Simulation summary

When an O atom (in CH5O3Si; bonded to 2 O) of the adsorbed product of the step O-SiH2Me* + O3 → O-SiHMe(OOOH)* (earlier: SiH3Me binds at O-H and loses H as H2) on (101)-oriented α-cristobalite SiO₂ with a single-silanol surface concentration of 4.9 × 10¹⁴ cm⁻² (surface coverage 0.61 nm⁻²) is calculated with HSE06 ΔSCF on r2SCAN+rVV10 geometries (remark: its lab check passed, but had no case like this; the product may have lower forms; less sure, as electrons probably drifted into a level that the hole pulls down), the core-level O 1s binding energy (from the vacuum level of the adsorbate-free surface, calibrated to one measured line) is 540.95 eV and the core-level O 1s binding-energy shift (relative to the substrate's own line) is 3.00 eV. We ran PBEsol ΔSCF on r2SCAN+rVV10 geometries on a surface O atom (bonded to 2 Al, and to V of the adsorbate; accepting an H bond from O; level with the adsorbate-free surface's top heavy atom) beside the adsorbed product of the step O-H* + VOCl3 → O-VOCl2* + HCl on hydroxylated α-Al2O3(0001), with 15.3 bridging OH per nm² (coverage 0.73 per nm²) (remark: its lab check passed, but had no case like this; the product may have lower forms) and found that its core-level O 1s binding energy (from the vacuum level of the adsorbate-free surface, calibrated to one measured line) is 534.47 eV and its core-level O 1s binding-energy shift (relative to the substrate's own line) is 0.13 eV. We ran PBEsol ΔSCF on r2SCAN+rVV10 geometries on an O atom (bonded to C, and to Zr of the surface; O-C 1.17 Å, O-surface Zr 2.43 Å; one of 2 alike) of intact adsorbed W(CO)6 on clean m-ZrO₂(1̄11) (surface coverage 0.75 nm⁻²) (remark: its lab check passed, but had no case like this) and found that its core-level O 1s binding energy (from the vacuum level of the adsorbate-free surface, calibrated to one measured line) is 537.92 eV and its core-level O 1s binding-energy shift (relative to the substrate's own line) is 2.58 eV. We ran PBEsol ΔSCF on r2SCAN+rVV10 geometries on an O atom (in a molecule with no bond to the surface; bonded to C and Si; one of 3 alike) of intact adsorbed (3-aminopropyl)triethoxysilane on β-Si₃N₄(0001) surface with 6.0 NH₂ and 6.0 NH groups per nm² (surface coverage 0.67 nm⁻²) (remark: its lab check passed, but had no case like this) and found that its core-level O 1s binding energy (from the vacuum level of the adsorbate-free surface, calibrated to one measured line) is 536.76 eV. When a surface O atom (bonded to 2 H and Hf; donating an H bond to Cl, donating an H bond to O; 0.3 Å below the adsorbate-free surface's top heavy atom) beside reacted Si2Cl6 (split into Cl4Si2 (on O) and 2 × Cl (on Hf)) on hydroxylated monoclinic HfO2(-111), with 2.3 terminal OH, 2.3 bridging OH and 2.3 H2O per nm² (coverage 0.76 per nm²) is calculated with r2SCAN ΔSCF on r2SCAN+rVV10 geometries (remark: its lab check passed, but had no case like this; other products may be lower), the core-level O 1s binding energy (from the vacuum level of the adsorbate-free surface, calibrated to one measured line) is 538.62 eV, the core-level O 1s binding-energy shift (relative to the substrate's own line) is 3.89 eV, the initial-state part of the O 1s shift (relative to the substrate's own line) is 2.12 eV and the final-state (screening) part of the O 1s shift (relative to the substrate's own line) is 1.77 eV. When a surface O atom (bonded to 4 Mg, and to Si of the adsorbate; 0.3 Å above the adsorbate-free surface's top heavy atom) beside intact adsorbed SiH2I2 on bare MgO(100) surface (surface coverage 0.71 nm⁻²) is calculated with HSE06 ΔSCF on r2SCAN+rVV10 geometries (remark: its lab check passed, but had no case like this), the core-level O 1s binding energy (from the vacuum level of the adsorbate-free surface, calibrated to one measured line) is 535.53 eV and the core-level O 1s binding-energy shift (relative to the substrate's own line) is 1.83 eV. We ran PBEsol ΔSCF on r2SCAN+rVV10 geometries on an O atom (in C5H7CuO2; bonded to C and Cu; one of 2 alike) of the adsorbed product of the step Si-H* + Cu(acac)2 → Si-Cu(acac)* + Hacac on dimerized Si(100) (2×1) with a monolayer of H, one on each dimer atom (surface coverage 0.85 nm⁻²) (remark: its lab check passed, but had no case like this; the product may have lower forms) and found that its core-level O 1s binding energy (from the vacuum level of the adsorbate-free surface, calibrated to one measured line) is 535.87 eV. When an O atom (in C5H2F6O2; bonded to H and C; accepting an H bond from O, donating an H bond to O) of reacted hexafluoroacetylacetone (enol) (turned into C5H3F6O3 (with OH from the slab, on Ge)) on (OH + H)/Ge(100)-(2×1) (one pair per dimer, all OH on one side of the row) (surface coverage 0.78 nm⁻²) is calculated with PBEsol ΔSCF on r2SCAN+rVV10 geometries (remark: its lab check passed, but had no case like this; other products may be lower), the core-level O 1s binding energy (from the vacuum level of the adsorbate-free surface, calibrated to one measured line) is 538.27 eV. We ran HSE06 ΔSCF on r2SCAN+rVV10 geometries on a surface O atom (bonded to H and 3 La; donating an H bond to O; 0.4 Å above the adsorbate-free surface's top heavy atom) beside reacted HCOOH (split into CHO2 (on La) and H (on O)) on bare hexagonal La2O3(0001) (coverage 0.83 per nm²) (remark: its lab check passed, but had no case like this; other products may be lower; a little less sure, as it converged slowly) and found that its core-level O 1s binding energy (from the vacuum level of the adsorbate-free surface, calibrated to one measured line) is 535.80 eV. When an O atom (bonded to S, and to Si and Ti of the surface) of intact adsorbed SO2 on bare TiSi₂ (001) substrate (C54 phase) (surface coverage 0.64 nm⁻²) is calculated with PBEsol ΔSCF on r2SCAN+rVV10 geometries (remark: its lab check passed, but had no case like this; the thin slab distorts; the surface is metastable, as it has a lower form; at best metastable, as a reacted form is lower), the core-level O 1s binding energy (from the Fermi level, calibrated to one measured line) is 532.09 eV. When a surface O atom (bonded to Ga, and to Ti of the adsorbate; 0.3 Å below the adsorbate-free surface's top heavy atom; one of 2 alike) beside the adsorbed product of the step O-H* + O-Ti(OiPr)3* → (O)2Ti(OiPr)2* + iPrOH (earlier: Ti(OiPr)4 binds at O-H and loses OiPr as iPrOH) on InGaZnO₄ (amorphous, 6.9 surface OH per nm²) (surface coverage 0.86 nm⁻²) is calculated with HSE06 ΔSCF on r2SCAN+rVV10 geometries (remark: its lab check passed, but had no case like this; one small patch, and a learned potential made the glass; the surface is metastable, as it has a lower form; the product may have lower forms), the core-level O 1s binding energy (from the vacuum level of the adsorbate-free surface, calibrated to one measured line) is 535.12 eV and the core-level O 1s binding-energy shift (relative to the substrate's own line) is 0.58 eV. When an O atom (bonded to Ru; one of 3 alike) of intact adsorbed RuO4 on wurtzite ZnO(101̄0) bearing 11.9 F per nm² after fluorination (surface coverage 0.75 nm⁻²) is calculated with HSE06 ΔSCF on r2SCAN+rVV10 geometries (remark: its lab check passed, but had no case like this; the surface is metastable, as it has a lower form; less sure, as electrons probably drifted into a level that the hole pulls down), the core-level O 1s binding energy (from the vacuum level of the adsorbate-free surface, calibrated to one measured line) is 538.58 eV and the core-level O 1s binding-energy shift (relative to the substrate's own line) is 1.33 eV. We ran PBEsol ΔSCF on r2SCAN geometries on an O atom (bonded to 4 Hf at 2.12 to 2.21 Å; 2.6 Å from the defect's centre; 4.2 Å into the monoclinic HfO2(010) from the electrode's outer plane) at N on O's site (4.5 Å into the monoclinic HfO2(010) from the electrode's outer plane) in a stack of Mo(110)/m-HfO₂(010)/Mo(110) (+5.6 O/nm²) (remark: atoms' shifts narrowly missed their lab check; one small model of the interface; the oxide's binding energies are probably too high) and found that its core-level O 1s binding energy (from the Fermi level, calibrated to one measured line) is 531.29 eV. We ran r2SCAN ΔSCF on r2SCAN+rVV10 geometries on an O atom (in CH3O3S; bonded to S; accepting an H bond from O) of reacted MeSO3H (split into CH3O3S (on Ti) and H (on O)) on hydroxylated anatase TiO2(001), with 4.7 terminal OH per nm² (coverage 0.78 per nm²) (remark: its lab check passed, but had no case like this; the real surface's full reconstruction is left out; other products may be lower) and found that its core-level O 1s binding energy (from the vacuum level of the adsorbate-free surface, calibrated to one measured line) is 537.74 eV, its core-level O 1s binding-energy shift (relative to the substrate's own line) is 2.09 eV, its initial-state part of the O 1s shift (relative to the substrate's own line) is 0.24 eV and its final-state (screening) part of the O 1s shift (relative to the substrate's own line) is 1.85 eV. We ran r2SCAN ΔSCF on r2SCAN+rVV10 geometries on a surface O atom (bonded to 2 Ga, and to Mg of the adsorbate; 1.8 Å below the adsorbate-free surface's top heavy atom) beside the adsorbed product of the step O-H* + MgCp2 → O-Mg(C5H5)* + CpH on hydroxylated β-Ga₂O₃(010) at a terminal OH coverage of 5.8 nm⁻² and a bridging OH coverage of 5.8 nm⁻² (surface coverage 0.73 nm⁻²) (remark: its lab check passed, but had no case like this; the product may have lower forms) and found that its core-level O 1s binding energy (from the vacuum level of the adsorbate-free surface, calibrated to one measured line) is 535.17 eV, its core-level O 1s binding-energy shift (relative to the substrate's own line) is -0.57 eV, its initial-state part of the O 1s shift (relative to the substrate's own line) is -0.79 eV and its final-state (screening) part of the O 1s shift (relative to the substrate's own line) is 0.22 eV. When an O atom (bonded to 2 Zr at 1.96 to 2.11 Å with an angle of 120°; 1.4 Å from the defect's centre; 4.3 Å into the amorphous ZrO2 from the electrode's outer plane) at an O vacancy (4.1 Å into the amorphous ZrO2 from the electrode's outer plane) in a stack of amorphous ZrO2 between TiN(001) electrodes with 5.2 more O per nm² is calculated with r2SCAN ΔSCF (remark: atoms' shifts narrowly missed their lab check; one small model of the interface; includes a wider rearrangement of the stack; atoms move off their sites; a lower structure may be missing; the oxide's binding energies are probably too high), the core-level O 1s binding energy (from the Fermi level, calibrated to one measured line) is 530.22 eV. We ran HSE06 ΔSCF on r2SCAN+rVV10 geometries on an O atom (bonded to O, and to 2 Ga of the surface) of intact adsorbed O3 on bare GaAs(110) (coverage 0.74 per nm²) (remark: its lab check passed, but had no case like this; at best metastable, as a reacted form is lower; a bond of the surface opens; less sure, as electrons probably drifted into a level that the hole pulls down) and found that its core-level O 1s binding energy (from the vacuum level of the adsorbate-free surface, calibrated to one measured line) is 536.83 eV. When an O atom (in C4O4W; bonded to C, and to 2 W of the surface) of the adsorbed product of the step W(CO)5* → W(CO)4* + CO* (earlier: W(CO)6 dissociates at its bond to CO) on bare W(110) (coverage 0.88 per nm²) is calculated with PBEsol ΔSCF on r2SCAN+rVV10 geometries (remark: its lab check passed, but had no case like this; the product may have lower forms), the core-level O 1s binding energy (from the Fermi level, calibrated to one measured line) is 531.36 eV. When an O atom (in C4O4W; bonded to C, and to Co of the surface) of the adsorbed product of the step W(CO)5* → W(CO)4* + CO* (earlier: W(CO)6 dissociates at its bond to CO) on bare Co(0001) (coverage 1.19 per nm²) is calculated with RPBE ΔSCF on r2SCAN+rVV10 geometries (remark: its lab check passed, but had no case like this; the product may have lower forms), the core-level O 1s binding energy (from the Fermi level, calibrated to one measured line) is 531.01 eV. When an O atom (bonded to C, and to Al of the surface) of intact adsorbed acetic acid on AlN(0001), with three F for every four top Al atoms (coverage 1.00 per nm²) is calculated with HSE06 ΔSCF on r2SCAN+rVV10 geometries (remark: its lab check passed, but had no case like this; the slab has an unscreened polarization field; the slab's own field lowers the top's lines by roughly 0.55 eV against the substrate's; a bond of the surface opens), the core-level O 1s binding energy (from the vacuum level of the adsorbate-free surface, calibrated to one measured line) is 540.15 eV. We ran r2SCAN ΔSCF on r2SCAN+rVV10 geometries on a surface O atom (bonded to H and 3 Y; 0.2 Å above the adsorbate-free surface's top heavy atom) beside reacted HBr (split into Br (on Y) and H (on O)) on clean bixbyite Y₂O₃(111) surface (surface coverage 0.52 nm⁻²) (remark: its lab check passed, but had no case like this; other products may be lower) and found that its core-level O 1s binding energy (from the vacuum level of the adsorbate-free surface, calibrated to one measured line) is 536.43 eV, its core-level O 1s binding-energy shift (relative to the substrate's own line) is 2.62 eV, its initial-state part of the O 1s shift (relative to the substrate's own line) is 1.24 eV and its final-state (screening) part of the O 1s shift (relative to the substrate's own line) is 1.38 eV. We ran PBEsol ΔSCF on r2SCAN+rVV10 geometries on an O atom (in CH3O; bonded to C, and to In of the surface) of the adsorbed product of the step MeOH → OMe* + H* (MeOH dissociates at a bond to H) on bare InP(110) (coverage 0.68 per nm²) (remark: its lab check passed, but had no case like this; the product may have lower forms) and found that its core-level O 1s binding energy (from the vacuum level of the adsorbate-free surface, calibrated to one measured line) is 534.70 eV. When an added O atom (bonded to 4 Ti at 2.01 to 2.31 Å; 0.3 Å into the electrode from the electrode's outer plane) at O on N's site (0.3 Å into the electrode from the electrode's outer plane) in a stack of O-enriched TiN(001)/monoclinic HfO₂(010)/TiN(001) heterostructure (O excess of 7.5 nm⁻²) is calculated with PBEsol ΔSCF on r2SCAN geometries (remark: atoms' shifts narrowly missed their lab check; one small model of the interface), the core-level O 1s binding energy (from the Fermi level, calibrated to one measured line) is 530.28 eV. We ran r2SCAN ΔSCF on r2SCAN+rVV10 geometries on an O atom (in C8H10O2Ru; bonded to C; the higher in binding energy of 2 such) of the adsorbed product of the step Ru(dmbd)(CO)3 → Ru(dmbd)(CO)2* + CO* (dmbd = 2,3-dimethylbutadiene) on (2×2) phase of fcc-site O on Pt(111) at 1/4 ML coverage (surface coverage 0.94 nm⁻²) (remark: its lab check passed, but had no case like this; the program warned about the relaxation's electronic state; the product may have lower forms) and found that its core-level O 1s binding energy (from the Fermi level, calibrated to one measured line) is 531.39 eV. We ran r2SCAN ΔSCF on an O atom (bonded to 2 Hf at 2.05 to 2.30 Å and 2 Zr at 2.10 to 2.46 Å; 2.5 Å from the defect's centre; 4.1 Å into the orthorhombic Hf0.5Zr0.5O2 from the electrode's outer plane that the polarization points away from) at an O vacancy (4.0 Å into the orthorhombic Hf0.5Zr0.5O2 from the electrode's outer plane that the polarization points away from) in a stack of orthorhombic Hf₀.₅Zr₀.₅O₂ sandwiched between two TiN(111) electrodes with 5.6 extra O/nm² (remark: atoms' shifts narrowly missed their lab check; one small model of the interface; the oxide has a head-to-head domain wall; the oxide's binding energies are probably too high) and found that its core-level O 1s binding energy (from the Fermi level, calibrated to one measured line) is 531.43 eV.